DFT (PBEsol) run on AgNaF2 in R-3m (remark: doubtful) finished: hole effective mass mh* harmonically averaged over directions = 4.828 m0
DFT (PBEsol) run on WTiO₅ in Pmn2₁, no. 31, under an applied pressure of 6 GPa finished: calculated minimum direct band gap = 1.002 eV